1. monoclinic zirconium(IV) oxide, v_O-Ta_Zr complex, charge 0, spin 1/2, on the O site with 4 Zr at a mean 2.21 Å, about C1 symmetry, nucleus: Zr with 6 O at 2.04 to 2.31 Å, 3.32 Å from the atom with the most spin: DD-PBE0 on HSE06 geometries (remark: not checked against measurements) C_Q(⁹¹Zr) -27.8 MHz
2. single oxygen vacancy near the interface between (100)-oriented orthorhombic HfO2 and the amorphous SiO2 beneath it, depth 3.0 Å in o-HfO2 (from interface 1), 4-fold Hf-coordinated site: HSE06 (remark: one site in one model; this method missed its lab check) effective U for charge state +1 0.10 eV, effective U for charge state 0 1.30 eV, effective U for charge state -1 -0.17 eV
3. indium monophosphide (InP), Cl_P, charge state +2: r2SCAN + T-matrix (remark: not checked against measurements; the defect's scattering is probably a little low; a charged defect's resonance can depend on the cell's size) first (lowest) phonon-scattering resonance frequency, from phase shifts, whether sharp or broad 3.2 THz
4. Ru(0001) fully covered with fcc-site H, N atom (in a molecule with no bond to the surface; bonded to 2 C and Si) of intact adsorbed SiMe3(NMe2), surface coverage 0.99 nm⁻²: r2SCAN ΔSCF on r2SCAN+rVV10 geometries (remark: not checked against measurements; the hole is probably overscreened in this small cell) core-level N 1s binding-energy shift (relative to N bonded to 2 C and Si in gaseous SiMe3(NMe2), after adding the adsorbate-free surface's work function) -0.89 eV, final-state contribution to the N 1s core-level shift relative to N bonded to 2 C and Si in gas-phase SiMe3(NMe2) (work function of the adsorbate-free surface added) -1.75 eV
5. amorphous In-Zn oxide (In:Zn = 1:3), In atom (with a share of the trapped electrons; neighbours O at 2.09, 2.14, 2.15 and 2.23 Å; nearest metal Zn at 2.81 Å; 1.99 Å from the defect) at an O vacancy with one H 2.1 Å away (charge -1; as H on metal; the missing O was bonded to 2 In and 2 Zn; the metals nearest to the vacant site are Zn at 1.7 Å, In at 2.0 Å, Zn at 2.3 Å, In at 2.6 Å and Zn at 2.6 Å): r²SCAN (remark: such values missed their lab check, which had only other elements; a learned potential made the glass; it may ionize in a larger cell; metals trap two of the electrons, and in HSE06 such forms are almost never as stable as charge +1) C_Q(¹¹⁵In) 175 MHz, electric field gradient asymmetry parameter 0.40
6. aluminium nitride (AlN), Cl_N, spin state with total moment 0 μB for defect charge 0 and 1 μB for defect charge -1: r²SCAN offset ΔQ of the potential energy curve minima for charge states 0 and -1 1.43 amu^½ Å, ΔR_max between charge states 0 and -1 0.14 Å
7. the gas-phase protolysis ReF6 + CH3CH(CH3)OH → Re(CH3CH(CH3)O)F5 + HF: PW6B95-D3(BJ)//ωB97X-D3(BJ) (remark: the same calculation in ωB97M-V missed its lab check on activation energies; strong spin-orbit coupling is left out) enthalpy of activation at 298 K (doublet pathway, from separated reactants) 27.4 kJ/mol
8. reaction Ni(dmap)* → Ni* + dmap* on Ni/Si-terminated NiSi(010) (axes b < a < c), dmap: 1-dimethylamino-2-propoxide: harmonic transition-state theory on optB88-vdW//rev-vdW-DF2 (remark: the same calculation in rev-vdW-DF2 missed its lab check on barriers) log10 of the forward rate constant in s⁻¹ at 200 °C 6.0, log10 of the forward rate constant in s⁻¹ at 300 °C 7.2, log10 of the forward rate constant in s⁻¹ at 400 °C 8.0, common logarithm of the rate constant of the back reaction in s⁻¹ per site, at 300 °C and unit coverages 9.7
9. HfZrO4 (Pc), N on O's site next to Ti on Hf's site, polar orthorhombic phase, Hf and Zr in alternate (001) planes, charge 0, spin 1/2, on the O site with 2 Hf and 1 Zr at a mean 2.11 Å, about C1 symmetry, nucleus: O with 1 Hf at 2.10 Å, 2 Zr at 2.10 to 2.23 Å and 1 Ti at 2.32 Å, 2.69 Å from the atom with the most spin: r2SCAN on HSE06 geometries (remark: this charge is never the stable one) ¹⁷O NQCC -2.08 MHz, integrated spin magnetization in the atom's Voronoi volume 0.040 electrons
10. zinc monoxide (ZnO), v_O-In_Zn complex, net magnetization 0 μB (q = +3), 1 μB (q = +2), metastable geometry for q = +3: HISS (remark: one charge is never the lowest (negative U); the pair isn't bound at some charges; one vibration describes it poorly; from an extrapolated curve; such barriers missed their lab check, and real ones can be far lower) electron capture barrier E_b (classical, CCD, initial charge state q = +3) 0.18 eV
11. ordered In0.5Ga0.5As, In primary knock-on atom (PKA), CuAu-ordered zinc-blende lattice, recoiling atom coordinated by 4 As, 144-atom supercell at 0 K, launched along [1 0.68 -0.52] (62° from the nearest bonded neighbour), 1.3 Å impact parameter on the As atom 4.7 Å ahead, one trajectory, recoil energy 10.9 eV: r2SCAN molecular dynamics recoil atom kinetic energy after 7.84 fs 10.52 eV, recoil atom kinetic energy after 10.51 fs 10.30 eV, recoil atom kinetic energy after 15.95 fs 9.77 eV, recoil atom kinetic energy after 24.42 fs 8.88 eV, recoil atom kinetic energy after 33.28 fs 8.13 eV, recoil atom kinetic energy after 49.07 fs 6.65 eV
12. a regular Si-Si bond with added H and OH near the interface of SiO2 on Si0.75Ge0.25(001) strained to Si, 1.6 Å into the Si0.75Ge0.25 from interface 1: HISS (remark: one site in one model; shallow levels aren't counted; a lower structure may be missing; its depth differs with its charge) charge state stable throughout the band gap of Si0.75Ge0.25 0.00 e
13. elementary step Al(CH3)3(ads) + CuI(ads) → Al(CH3)3I(ads) + Cu(ads) on θ-CuAl2(101) (Al/Cu termination): r2SCAN+rVV10//rev-vdW-DF2 (remark: this method puts whole depositions too far uphill) reaction energy E_rxn, non-interacting separate adsorbates 0.44 eV
14. bare, unpassivated amorphous InGaZnO4, C atom (bonded to 3 H and Si; one of 3 alike) of intact adsorbed SiMe3(NMe2), surface coverage 0.86 nm⁻²: PBEsol ΔSCF on r2SCAN+rVV10 geometries (remark: not checked against measurements; one small patch, and a learned potential made the glass) C 1s core-level shift (CLS) from the C site with 3 H and one Si as nearest neighbors in an isolated DMATMS molecule 0.24 eV
15. hydroxylated α-cristobalite SiO2(101) (single silanols, 4.9 OH/nm²), gain peak (mostly the O-H stretch of hydrogen-bonded OH bonded to Si) in the infrared difference spectrum (after less before, reacting groups only, field normal to the surface, 20 cm-1 line width) of the step O-MoOCl3* + NH3 → O-MoOCl2(NH2)* + HCl (earlier: MoOCl4 binds at O-H and loses Cl as HCl), cell area 1.6 nm²: r2SCAN+rVV10 (remark: not checked against measurements; the product may have lower forms) IR intensity gain per cell, expressed as a single line of equal peak height 300 km/mol
16. hydroxylated monoclinic HfO2(001), with 7.6 bridging OH per nm², etch step *Hf + *OH + HF(g) + HF(g) → *Hf-F + HF(g) + H2O(g) (HF turning OH into H2O, with a second HF as the proton's relay), 1.06 nm² cell: r2SCAN+rVV10 (remark: not checked against measurements; a better way to the gas may need less; no saddle was found; the barrier from the intact adsorbed state is unknown) effective barrier including desorption, defined as the largest rise from any state to a later state 2.05 eV
17. gallium mononitride (GaN), v_N-B_Ga complex, charge +3, Cs symmetry, local vibrational mode: the 3rd highest of 9, mostly of atoms other than the defect's B: r²SCAN harmonic frequency ω 815 1/cm
18. dangling bond on an N atom bonded to three Ga, near the Al2O3–Al0.25Ga0.75N(0001) interface, 1.0 Å into the Al0.25Ga0.75N from interface 2, the N face, (000-1), of Al0.25Ga0.75N against Al2O3, total charge 0, reaction: N-H → bare N + H on a nearby anion: r2SCAN + harmonic transition-state theory (remark: one path at one site in one model; only H's modes are counted; no tunnelling; not checked against measurements) forward H/D kinetic isotope effect at 125 °C 4.0, forward H/D kinetic isotope effect at 400 °C 2.4
19. 4H-carborundum, Zn_Si, Si(h) site, M = 2 μB (q = 0) and 1 μB (q = -1), metastable geometry in the 0 and -1 charge states: HSE06 (remark: the spin is unsure) offset ΔQ of the potential energy curve minima for charge states 0 and -1 0.93 amu^½ Å, ΔR_max between charge states 0 and -1 0.08 Å
20. RhAl (Pm-3m), Sn migration by the vacancy mechanism, on Al's site, paired with a vacancy of Al, rich limits set by the pure elements or spontaneous vacancies, ignoring other compounds: PBEsol on r2SCAN geometries (remark: the same calculation in r2SCAN missed its lab check; diffusion in real samples may be far faster) activation energy of diffusion with equilibrium vacancies, Rh-rich 1.89 eV, activation energy of diffusion with equilibrium vacancies, Al-rich 3.82 eV
21. glassy Zr2Al2O7, one H2 molecule, at the minimum-energy site of one simulation cell, centre 2.26 Å from the closest atom of the guest-free glass, closest contact H···O = 2.01 Å: r2SCAN on r2SCAN+rVV10 geometries (remark: not checked against measurements; a learned potential made the glass; for the intact gas, which may also react with the glass) dissolution energy (referenced to the free gas, negative if favorable) 0.25 eV
22. diamond (carbon), Mg_C-B_C complex, charge 0, spin 1/2, about Cs symmetry, nucleus: Mg with 11 C at 1.87 to 2.59 Å and 1 B at 1.88 Å, part of the defect, 1.92 Å from the atom with the most spin: HSE06 ²⁵Mg nuclear quadrupole coupling constant -27.4 MHz, asymmetry parameter η 0.21, integrated spin magnetization in the atom's Voronoi volume 0.058 electrons, site-projected net spin of s character (PAW sphere) -0.007 electrons, p contribution to the site's PAW-sphere spin magnetisation 0.032 electrons, d-projected spin magnetization within the atom's PAW sphere 0.020 electrons
23. bare Rh(111) surface, ordered monolayer of the carboxylic acid C8H8O2 (R-COOH → RCOO* + ½ H2, R = benzyl), 3.22 molecules/nm², 1 per cell: r2SCAN+rVV10 on rev-vdW-DF2 geometries (remark: not checked against measurements) reaction energy per molecule relative to the uncoated surface and gas-phase molecules (negative = favorable) -1.60 eV, work function of the bare surface 5.25 eV
24. RuTi (Pm-3m), Ca on Ti's site: RPBE on r2SCAN geometries (remark: not checked against measurements; may not be converged with the cell's size) heat of solution of calcium (references: bulk Ca and bulk Ti) 2.83 eV
25. amorphous 2:1:3 indium-gallium-zinc oxide, random atom, non-defective: r2SCAN ΔSCF (remark: not checked against measurements; a learned potential made the glass) ΔE_B(Zn 2p) relative to the Zn average in the defect-free film (mean of 14 sites) 0.11 eV, Zn 2p BE shift vs. the defect-free film's Zn mean (lowest of 14 sites) -0.30 eV, Zn 2p core-level binding energy shift relative to the Zn average in the defect-free film (maximum over 14 sites) 0.87 eV, Zn 2p binding energy shift scatter (1σ, 14 sites) 0.29 eV, mean shift in Zn 2p core-electron binding energy (ΔCEBE) across the 11 sites whose first coordination shell is 4 O, measured from the Zn average in the defect-free film 0.16 eV, mean shift in Zn 2p core-electron binding energy (ΔCEBE) across the 3 sites whose first coordination shell is 5 O, measured from the Zn average in the defect-free film -0.10 eV
26. an O vacancy with 2 N in place of 2 O beside it near the interface of amorphous SiO2 on amorphous InGaZnO4, 0.3 Å into the amorphous SiO2 from interface 1: HSE06 (remark: one site in one model; the defect moves or rebonds away from this site) net spin magnetic moment in charge state 0 0.00 Bohr magnetons
27. clean (100) facet of the cubic polymorph of TaN (distorted structure), O atom (in CH3O; bonded to C, and to Ta of the surface) of reacted SiMe3(OMe) (split into C3H9Si (on N) and CH3O (on Ta)), surface coverage 0.65 nm⁻²: PBEsol ΔSCF on r2SCAN+rVV10 geometries (remark: its lab check passed, but had no case like this; the thin slab distorts; the surface is metastable, as it has a lower form; the slab is probably too thin, so it may be 0.4 eV off; other products may be lower) binding energy of the O 1s photoemission line (zero at the Fermi level, calibrated using one measured line) 531.61 eV
28. GeF3-NH2 + H3O⁺ acid hydrolysis reaction (aq, Ge–N cleavage, cluster model of oxidized Ge nitride surface), 3 additional explicit water molecules, 1 M etchant, associative mechanism: DLPNO-CCSD(T)/CBS//B3LYP-D4 plus ωB97M-V/SMD solvation (remark: this method missed its lab check) Gibbs energy of the fourth transition state relative to the separated reactants, Ge-N breaks and 2 H transfers, 25 °C 55.4 kJ/mol, G_rel of the product complex (25 °C, reference: infinitely separated reactants) -42.8 kJ/mol
29. individual Sc atom on a free-standing 1H-WS2 monolayer in which O occupies one S site of the upper S plane: HSE06+rVV10 on r2SCAN+rVV10 geometries (remark: the same calculation in r2SCAN+rVV10 missed its lab check) E_ads at the most favorable site, referenced to the isolated atom, positive for binding 2.92 eV, transition-state energy for penetration relative to the free atom 1.21 eV, ΔE at the most stable site, relative to an adatom on the defect-free sheet -1.49 eV, saddle-point energy for permeation through the sheet, relative to an adatom on the pristine sheet 2.65 eV
30. the product complex of the gas-phase reaction Hf(N(CH3)2)3Cp + HOSiH2OSiH2OH → Hf(OSiH2OSiH2OH)(N(CH3)2)2Cp + HN(CH3)2, singlet; path: direct proton transfer from the second OH; second reactant: a molecular model of a pair of neighbouring silanols; surface modeled: silica: PW6B95-D3(BJ)//ωB97X-D3(BJ) (remark: not checked against measurements) H − H(separated reactants) at 298 K -177.4 kJ/mol
31. amorphous 1:1:2 indium-gallium-zinc oxide, O atom (neighbours Ga at 1.83 Å (which has 4 O), Zn at 1.91 Å (4 O), In at 2.31 Å (6 O); 2.6 Å from the defect) at interstitial H (charge -1; as H on metal; nearest metals Zn at 1.6 Å, Zn at 1.9 Å, Ga at 2.5 Å, Zn at 2.6 Å and Ga at 3.0 Å): r²SCAN (remark: such values missed their lab check; a learned potential made the glass; usually not the lowest form at this charge) nuclear quadrupole coupling constant C_Q of ¹⁷O -5.23 MHz, electric field gradient asymmetry parameter 0.82
32. Ge(111), with one H on each top Ge atom, etch step (*Ge)GeH2Cl + H(g) → *Ge• + GeH3Cl(g) (H• breaking the last Ge-Ge back bond), 1.25 nm² cell: RPBE//r2SCAN+rVV10 (remark: r2SCAN+rVV10 missed its lab check on barriers; semilocal DFT tends to lower or remove radicals' barriers) activation barrier relative to the adsorbed state 0.14 eV, transition-state energy relative to the separated reactants 0.18 eV, reverse activation energy from the adsorbed products 1.47 eV, effective barrier including desorption, defined as the largest rise from any state to a later state 0.18 eV